crystal  symmetry  system  method  remark  result  measured
orthorhombic NbNiAs  Pnma  -  the RPA on formation and cohesion (on r²SCAN's orbitals)  -  RPA cohesive energy 5.28 eV per atom; formation energy from exact exchange plus RPA correlation (EXX+RPA) -0.60 eV per atom  -
NdFe4Al8  I4/mmm  -  r²SCAN+DMFT at 600 K with a fixed double counting, paramagnetic  4f levels left out; 4f moments left out  PM-state E_gap (DMFT) 0.0 eV; DMFT local moment μ_loc (instantaneous) 1.919 μB; long-time local moment from DMFT 1.00 μB  -
orthorhombic ScCuSi (112) surface  Pnma  -  DFT-r2SCAN  -  surface energy σ 1.68 J/m²  -
ZrMo3B2C2  Amm2  -  DFT-r2SCAN  -  density ρ 8.02 g/cc; ΔE vs. competing phases 63 meV per atom; cohesive energy E_c 6.77 eV per atom; DOS at E_F 0.32 per eV per atom  -
monoclinic Ta2TeSe2  P21/m  -  DFT-r2SCAN  -  G 45 GPa; modulus of elasticity in tension 111 GPa  -
Cs3YF6  I4/mmm  -  DFT-r2SCAN  -  magnetization M 0.00 μ_B/atom  -
orthorhombic FePt5  Cmmm  -  r²SCAN+rVV10  -  calculated band gap 0.00 eV  -
rhombohedral AlGeTe3  R-3  -  DFT-HSE06  -  calculated band gap 1.70 eV  -
tetragonal Zn2OSe  I-42d  -  DFT-r2SCAN  -  G 35 GPa; modulus of elasticity in tension 95 GPa  -
LiNO3  R-3c  -  DD-r²SCANH  -  E_g^dir − E_g (DD-r2SCANH) 0.41 eV  -
tetragonal SrCuTeF  P4/nmm  -  DFT-HSE06  -  calculated E_g^dir 2.54 eV  -
Sm3GaO6  Cmc21  (131) surface  DFT-r2SCAN  -  surface energy σ 1.33 J/m²  -
tetragonal LiCu2PS4 (101) surface  I-42m  -  DFT-r2SCAN  -  valence band maximum below the vacuum level 5.11 eV  -
Heusler Cu2MnSn  -  -  DFT-PBEsol  -  G 25 GPa; modulus of elasticity in tension 70 GPa  -
Ba2CaCu2HgO6 (Hg1212)  -  -  DFT-r2SCAN  -  ΔH_f -1.89 eV per atom  -
FeB-type TiB  -  -  DFT-r2SCAN  -  G 202 GPa; modulus of elasticity in tension 462 GPa  Young's modulus = 467 GPa (whisker)
hexagonal Y3CuSnSe7 (10-12) surface  P63  -  DFT-r2SCAN  may be polar  surface energy σ 0.58 J/m²  -
rhombohedral SrHfP2  R-3m  -  the RPA on formation and cohesion (on r²SCAN's orbitals)  -  RPA cohesive energy 4.96 eV per atom; formation energy from exact exchange plus RPA correlation (EXX+RPA) -1.32 eV per atom  -
tetragonal Cu3SiO4  I-42m  -  r²SCANh  -  E_g (r2SCANh) 0.76 eV; ΔE_g (smallest vertical gap minus band gap, r²SCANh) 0.07 eV  -
monoclinic SrH(OH)  P21/m  -  AFQMC on the volume (with the RPA's size correction)  -  AFQMC atomic volume 13.89 A^3/atom; volume correction ΔV/V from AFQMC -1.6 %; bulk modulus from auxiliary-field quantum Monte Carlo 32.4 GPa  -
orthorhombic P4Se5 (100) surface  Pna21  -  r²SCAN+D4  -  surface energy σ 0.10 J/m²  -
rock salt TmN  -  -  DFT-r2SCAN  -  bulk modulus B 188 GPa  -
cubic TiSnF6  Fm-3m  -  DFT-HSE06  -  calculated band gap 3.92 eV  -
cubic Ti3ZnO  Pm-3m  -  DFT-r2SCAN  -  bulk modulus B 151 GPa  -